Simulation summary

## triclinic C$_{15}$H$_{13}$N$_{3}$O$_{2}$S in No. 2
hybrid DFT (HSE06) results
calculated band gap: 2.34 eV

## orthorhombic Ce$_{2}$W$_{2}$N$_{5}$H in No. 38
DFT (r2SCAN) results
calculated band gap: 0.00 eV

## monoclinic CeRuGeSi in No. 11
hybrid DFT (HSE06) results
calculated band gap: 0.00 eV

## rhombohedral Na$_{4}$H$_{3}$Cl in No. 166
hybrid DFT (HSE06) results
calculated band gap: 4.92 eV

## MoRh5Zn4 in P4/mmm
DFT (r2SCAN) results
calculated band gap: 0.00 eV

## orthorhombic Li$_{2}$CuBr$_{3}$ in No. 44
hybrid DFT (HSE06) results
calculated band gap: 3.81 eV

## triclinic C$_{16}$H$_{28}$MnN$_{10}$O$_{10}$ in No. 2
hybrid DFT (HSE06) results
calculated band gap: 4.27 eV

## rhombohedral lithium hexafluoroniobate in No. 148
hybrid DFT (HSE06) results
calculated band gap: 7.61 eV

## orthorhombic Co$_{2}$SbAs in No. 59
hybrid DFT (HSE06) results
calculated band gap: 0.00 eV

## La12ZnSi5 in Immm
DFT (r2SCAN) results
calculated band gap: 0.00 eV

## monoclinic FrTlPb in No. 8
hybrid DFT (HSE06) results
calculated band gap: 0.00 eV

## triclinic RbCuSbCl$_{6}$ in No. 1
hybrid DFT (HSE06) results
calculated band gap: 2.62 eV

## monoclinic In$_{2}$HfS$_{3}$ in No. 11
hybrid DFT (HSE06) results
calculated band gap: 0.13 eV

## Y(BH4)3 in Fm-3c
hybrid DFT (HSE06) results
calculated band gap: 5.89 eV

## tetragonal SrMnSn in No. 129
hybrid DFT (HSE06) results
calculated band gap: 0.18 eV

## triclinic KLiAg$_{2}$Cl$_{6}$ in No. 1
r²SCAN+rVV10 results
calculated band gap: 0.00 eV

## trigonal FeRhF$_{6}$ in No. 163
hybrid DFT (HSE06) results
calculated band gap: 3.18 eV

## tetragonal MgPt$_{7}$Sn$_{2}$P$_{2}$ in No. 139
hybrid DFT (HSE06) results
calculated band gap: 0.00 eV

## tetragonal Pd$_{9}$Ag$_{2}$Sn in No. 123
DFT (r2SCAN) results
calculated band gap: 0.00 eV

## Y2ScInS6 in R3
hybrid DFT (HSE06) results
calculated band gap: 2.64 eV

## orthorhombic ScCuGa in No. 62
DFT (r2SCAN) results
calculated band gap: 0.00 eV

## tetragonal BaRhAsF in No. 129
DFT (r2SCAN) results
calculated band gap: 0.00 eV

## orthorhombic TlWAsO$_{6}$ in No. 46
DFT (r2SCAN) results
calculated band gap: 2.85 eV

## Ni2AuTe3 in P-3m1
hybrid DFT (HSE06) results
calculated band gap: 0.00 eV

## orthorhombic Y$_{2}$ZnAs in No. 38
DFT (r2SCAN) results
calculated band gap: 0.00 eV

## orthorhombic Cs$_{3}$Cu$_{2}$Cl$_{5}$ in No. 62
hybrid DFT (HSE06) results
calculated band gap: 4.24 eV

## C10H12I2N2 in P-1
hybrid DFT (HSE06) results
calculated band gap: 3.29 eV

## orthorhombic KVOF$_{3}$ in No. 62
hybrid DFT (HSE06) results
calculated band gap: 4.37 eV

## MgCrIr4Ga2 in P4/mmm, no. 123
DFT (r2SCAN) results
calculated band gap: 0.00 eV

## orthorhombic NaInBr$_{4}$ in No. 19
r²SCAN+rVV10 results
calculated band gap: 3.22 eV

## tetragonal Pr$_{3}$Si$_{6}$N$_{11}$ in No. 100
DFT (r2SCAN) results
remark: 4f levels left out
calculated band gap: 3.35 eV

## orthorhombic RbCeCoSe$_{3}$ in No. 63
hybrid DFT (HSE06) results
calculated band gap: 1.41 eV